{"formula": "orthorhombic MgB4 (magnesium tetraboride)", "sg": "Pnma, #62", "case": "Ag_Mg center, 1 of 8 replaced", "xc": "hybrid DFT (HSE06)", "substitutional energy [eV]": 2.43}
{"formula": "tetragonal MgIrZn2", "sg": "I4/mmm, #139", "case": "Pt_Ir center, 1 of 9 replaced", "xc": "PET-OMat-S (machine-learned potential)", "substitutional energy [eV]": -0.90}